Simulation summary

Crystal, Symmetry, Case, Functional, Remark, Result
TaAs, I4₁md, "free-standing 0.69 nm thick (100) film, 4 atomic layers, 300 K, current along [001]", RPBE on rescaled r²SCAN geometries, not checked against measurements; very sensitive to the Fermi level, G_ball/W 0.875 G₀/nm; ballistic conductance per unit area 0.0974 ×10¹⁵ S/m²; conductance per unit cross section relative to bulk in the ballistic limit 5.09; (σ/τ)/(σ/τ)_bulk at equal constant τ 3.07
perovskite-type SrSnO₃, -, "(001) film at -1% biaxial strain, space group P21/m", GGA-PBEsol, not checked against measurements, "minimum Γ-point optical phonon wavenumber (20-atom cell, without LO/TO splitting) 94 cm⁻¹; maximum optical phonon frequency at Γ (20-atom cell, LO–TO splitting neglected) 727 cm⁻¹"
process 1/2 W₂Br₈S₂ (solid) → WBr₄S (gas), -, "molecular crystal, space group P21/c, 2 formula units per primitive cell", r²SCAN+rVV10//rev-vdW-DF2, the same calculation in rev-vdW-DF2 missed its lab check on differences between like compounds, static sublimation energy without vibrational contributions 99.7 kJ/mol; enthalpy of sublimation at 298 K 94.7 kJ/mol
Ag, Fm-3m, "F trapped at a vacancy, F next to 12 Ag, including the vacancy's formation, F taken from F2 gas", r²SCAN+rVV10 on rescaled r²SCAN geometries, not checked against measurements, solution energy without ZPE correction -1.74 eV
Mo, Im-3m, interstitial N at the coherent twin boundary on (112), r²SCAN, -, "net atomic charge of N from Bader analysis, lowest-energy site in the fault -1.55 e; nearest-neighbour distance of N at the lowest-energy site in the fault 2.017 angstrom; Q_Bader(N), far from the fault -1.55 e; N nearest-neighbour distance far from the fault plane 1.946 angstrom; ΔV_rel at a site remote from the fault plane 7.6 Å³"
amorphous SiO₂ slab bearing 1.4 free OH groups per square nanometer, -, "one impact of a neutral 15 eV Ar atom, incident along the normal, aimed at a point 0.1 Å from the highest Si atom, on a line that passes 1.28 Å from O at the top and 1.96 Å from H 0.1 Å above the top, slab at 0 K", r²SCAN molecular dynamics, "not checked against measurements; one trajectory, not a mean; a learned potential made the glass", KE of reflected Ar 2.55 eV; energy ratio E1/E0 of the scattered Ar projectile 17.0 %; final polar angle of the scattered Ar atom relative to the surface normal 33 deg; scattering angle θ of reflected argon (from the direction of incidence) 147 deg
wurtzite-type ZnO with strontium substituted on 8.33% of the cation sites, -, "stress-free, one quasi-random Zn44Sr4O48 cell", HSE, not checked against measurements, unit-cell dimension a 3.310 angstrom; c-axis lattice constant 5.270 angstrom
gas-phase reaction CH3CHCH2 → CH2CH + CH3, -, -, a collision-limit estimate on ωB97M-V//PBE0-D3(BJ) with Lindemann falloff, not checked against measurements, "log10 of an upper bound on the rate constant in s⁻¹ at 300 °C, in 100 Pa of N₂ -20.2"
"free-standing HfO₂ slab (parent phase: polar orthorhombic Pca21, orientation: (111), cation layers: 5)", -, "polar axis c, with 1 HF taken up on each face per 45 Å² cell", r²SCAN+rVV10, not checked against measurements; includes the effect of the field from its faces' net charge, excess stress per surface in the direction of the 7.11 Å cell edge (positive values tensile) 1.54 N/m; half the slab's total excess 2D stress perpendicular to the 7.11 Å lattice vector (tensile positive) 2.09 N/m; magnitude of the shear component of the excess stress per face along the 7.11 Å axis 0.01 N/m
electron ionization of gaseous Ge(SH)₃ with neutral loss of Ge(SH)₂ to leave SH⁺ and 2 free electrons, -, -, CCSD(T)//ωB97X-D3(BJ), not checked against measurements, 0 K thermochemical threshold energy 11.63 eV
an extra Li atom in amorphous Si4O5N2, -, "charge 0, mean over cells", r²SCAN, a learned potential made the glass; charge or spin leaves the guest in some cells, q_Bader(Li) at the migration saddle 0.93 e; net spin moment at the transition state of migration 1 μB; Li nearest-neighbor distance at the top of the migration barrier 1.97 angstrom; distortion energy of the amorphous matrix at the saddle point for migration 3.29 eV
bare W(110), -, "reaction HCOOH → CHO2* + H* (by C-H scission), 1.13 nm² cell", RPBE//r²SCAN+rVV10, r2SCAN+rVV10 missed its lab check on barriers, activation energy Ea referenced to the adsorbed state 0.37 eV; TS energy relative to separated reactants -0.38 eV
amorphous InGaZnO₄, -, "O atom (neighbours Ga at 1.85 Å (which has 4 O), Zn at 2.05 Å (5 O), Zn at 2.12 Å (5 O), In at 2.19 Å (5 O); 3.77 Å from the defect) at interstitial H (charge -1; as H on metal; nearest metals Zn at 1.6 Å, In at 1.9 Å, Zn at 2.6 Å, Ga at 3.0 Å and In at 3.3 Å)", r²SCAN ΔSCF, "not checked against measurements; a learned potential made the glass; usually not the lowest form at this charge; without the cell's charged background, about 0.2 eV higher per unit of positive charge", O 1s binding energy relative to the average for oxygen in the defect-free film -0.04 eV
MFM capacitor of tetragonal (P4mm) BaTiO₃ (001) with its Rh-terminated RhAl(001) top and bottom electrodes shorted, -, "17 cation planes thick, ending in BaO, CsCl-type RhAl strained to fit the film, abrupt single-domain model", spin-polarized r²SCAN+rVV10 on geometries relaxed without spin, the same calculation in r2SCAN+rVV10 missed its lab check; the electrode is strained by up to 5.7%; includes any change in the interface's bonding, n-type Schottky barrier for P away from the electrode relative to P toward it -0.03 eV
polar Pca2₁ phase of ZrO₂ with 6.25 cat.% Lu and 6.25 cat.% Ta, -, "stress-free, one quasi-random Zr28Lu2Ta2O64 cell", r²SCAN+rVV10, -, mean Z* of Lu 3.94 e; mean Z* of Zr 5.38 e; mean Z* of Ta 6.29 e; mean Z* of O -2.67 e
an isolated pair of neutral Ar and Pt atoms, -, "lowest electronic state found, relative to the separate atoms", scalar-relativistic Hartree-Fock, "not checked against measurements; lacks spin-orbit coupling, which matters here", interaction energy ΔE_int at 1.6 Å 11.44 eV; interaction energy ΔE_int at 1.8 Å 5.088 eV; interaction energy ΔE_int at 2 Å 2.608 eV; interaction energy ΔE_int at 2.2 Å 1.537 eV; interaction energy ΔE_int at 2.4 Å 0.837 eV; interaction energy ΔE_int at 2.6 Å 0.492 eV
the reaction CH2C(O)CHNCH* → CH2C(O)CHNC* + H* on Cu(111), -, -, optB88-vdW//rev-vdW-DF2, the same calculation in rev-vdW-DF2 missed its lab check, "forward barrier Ea,fwd, referenced to the adsorbed reactant 1.04 eV"
3C-SiC (F-43m) with N on 1.56% of the Si sites (7.6×10²⁰ cm⁻³), -, "periodic array of neutral dopants, at the undoped r2SCAN lattice, site symmetry 3m, no spin-orbit coupling", LAK on r²SCAN geometries, not checked against measurements, fraction of the conduction band edge state on nitrogen 1.7 %; Ec(minority spin) − Ec(majority spin) -0.026 eV
gas-phase reaction BMe(OH)2 → B(OH)2 + Me, -, -, ωB97M-V//PBE0-D3(BJ), not checked against measurements, bond dissociation energy at 298 K (as an enthalpy) 447.5 kJ/mol; ΔGr at 298 K and 1 bar 403 kJ/mol; ΔGr at 500 K and 1 bar 371 kJ/mol; ΔGr at 700 K and 1 bar 339 kJ/mol
In-Ga-O in the amorphous phase (In:Ga at. ratio 3:1), -, "In atom (bonded to 6 O; to 5 O without the defect; 3.79 Å from the defect) at an O vacancy holding two H (charge 0; as two H on metals; the missing O was bonded to 3 In; nearest metals In at 1.9 Å, In at 2.1 Å, In at 2.1 Å, In at 3.7 Å and In at 3.7 Å)", r²SCAN, "such values missed their lab check, which had only other elements; a learned potential made the glass", ¹¹⁵In NQCC (C_Q) -364 MHz; quadrupolar asymmetry 0.57
unimolecular decomposition of the isolated Ru(C₂H₄)(CO)₂ cation to Ru(CO)₂ + C₂H₄⁺, -, -, ωB97M-V//ωB97X-D3(BJ), "not checked against measurements; unsure, as CCSD(T) disagrees", dissociation energy at 0 K 4.78 eV
hydroxylated m-ZrO₂(-111) surface (4.5 bridging OH/nm²), -, "MoO2Cl2 adsorbed on a full inhibitor layer of (dimethylamino)trimethylsilane (bound by SiMe3(NMe2) + H* → SiC3H9* + C2H7N; 3.0 per nm²), less one molecule per cell,, 1.33 nm² cell", ωB97M-V//r²SCAN+rVV10, not checked against measurements; includes a rearrangement of the surface, molecular adsorption energy (negative if bound) -1.94 eV
gaseous MoHF3⁻, -, "quartet, anion of: trifluorohydridomolybdenum", ωB97X-D3(BJ), -, Mo–H interatomic distance 1.724 angstrom; center–ligand internuclear distance R(Mo–F) 1.966 angstrom; θ_min(F–Mo–F) 86 deg; maximum F-Mo-F angle 132 deg; smallest F–Mo–H bond angle 90 deg; max. bond angle F-Mo-H 109 deg
tetragonal (P42/nmc) HfO2 with Ti on 6.25% of the cation sites, -, "clamped to the polar phase's (001) plane at -2% biaxial strain, in its own lowest orientation, one quasi-random Hf30Ti2O64 cell", r²SCAN, "the same calculation in r2SCAN+rVV10 missed its lab check; the tetragonal cell is distorted, and is tetragonal only on average", "tr(ε^S)/3 (static, relative) 28.8; out-of-plane static k value at fixed strain (4-fold axis perpendicular to the film plane) 18.4; lowest eigenvalue of the clamped static dielectric tensor 18.4; intermediate principal static dielectric constant (strain-clamped) 30.1; greatest principal value of the static relative permittivity tensor at zero strain change 37.8"
Si(100)-2×1 fully covered by Br-Si-Si-Br dimers, -, "one impact of a neutral 25 eV H atom, incident along the normal, aimed at a point 0.1 Å from the highest Si atom, on a line that passes 0.77 Å from Br 2.1 Å above the top and 0.10 Å from Si at the top, slab at 0 K, at the moment of the greatest force on the projectile", r²SCAN, "not checked against measurements; one trajectory, not a mean", potential energy change ΔE_pot from the resting slab and far-off projectile 16.85 eV
"Ca+Mo co-substituted HfO₂ with the tetragonal P42/nmc structure (cation-site fractions: 6.25% Ca, 6.25% Mo)", -, "stress-free, one quasi-random Hf28Ca2Mo2O64 cell", r²SCAN+rVV10, "this method missed its lab check; the tetragonal cell is distorted, and is tetragonal only on average", ΔE relative to the polar Pca2_1 phase 7.1 meV per formula unit
regular Si-Si bond site in the near-interface region of SiO₂ on (001)-oriented Si₀.₇₅Ge₀.₂₅ pseudomorphically strained to Si, -, "1.6 Å into the Si0.75Ge0.25 from interface 1, total charge 0, reaction: among the atoms of Si-Si + H2O, a step that breaks Si-Si and O-H and forms Si-O, Si-H and Si-O", HISS, one path at one site in one model; not checked against measurements, "EIS − E(site⁰) − E(H₂O, gas) -0.12 eV; energy of the final state with respect to the neutral site plus free H₂O 0.19 eV"
gaseous Ti(OMe)3(SMe), -, name: (methanethiolato)trimethoxotitanium, ωB97X-D3(BJ), -, max. bond angle O-Ti-S 109 deg
"bare Ru(0001) versus methylated amorphous SiO2 (a model of SiOCH), with 2.8 Si-CH3 and 1.4 OH per nm²", -, "initial uptake of tricarbonyl(2,3-dimethylbutadiene)ruthenium after the inhibitor 3-hexyne (100 Pa; a layer with a one-molecule gap in each cell wherever it stays), precursor at 10 Pa", transition-state theory on r²SCAN+rVV10 (no better than guessing on published processes), "this method missed its lab check on sticking probabilities; first steps on ideal surfaces, not a film's selectivity; one patch of a glass that a learned potential made; the slab may have a lower form; this approach missed its lab check on selectivity; uptake on Ru(0001) is rough; uptake on SiOCH may be too low", log10 of the Ru(0001)/SiOCH uptake rate ratio at 150 °C -2.4
reaction Ir(hfac)(CO)2* + O* → Ir(CO)2* + CF3C(O)2CHC(CF3)O* on Ir(211), -, hfac: hexafluoroacetylacetonate, RPBE//rev-vdW-DF2, "the path may rise further; only an estimate, as no saddle converged", activation barrier from reactants adsorbed at infinite separation 1.62 eV
clean C54-TiSi₂(001), -, "Si atom (bonded to 3 H and N, and to Si and Ti of the surface) of intact adsorbed trisilylamine, coverage 0.64 per nm²", PBEsol ΔSCF on r²SCAN+rVV10 geometries, "its lab check passed, but had no case like this; the thin slab distorts; the surface is metastable, as it has a lower form; at best metastable, as a reacted form is lower; a bond of the surface opens", "Si 2p3/2 binding energy (referenced to the Fermi level, calibrated to one measured line) 100.59 eV; XPS chemical shift of Si 2p3/2 from the substrate component 1.43 eV"
Y substituting for Hf paired with an O vacancy at the 180° domain wall on (010) in polar orthorhombic (Pca2₁) HfO₂, -, "with the tetragonal pattern reversed and the polar layers in register, which is locally Pbca, charge +1, defect at (0, 0, 0) and (0.25, -0.25, -0.25) of the non-polar parent's cell, 3-fold O site, one defect per 53 Å² of wall", PBEsol on r²SCAN+rVV10 geometries, "not checked against measurements; the defect partly reverses its neighbours; the defect changes its form as the wall passes; uncorrected for its images' field, which can attract the wall", absolute energy difference between the two domains 0.072 eV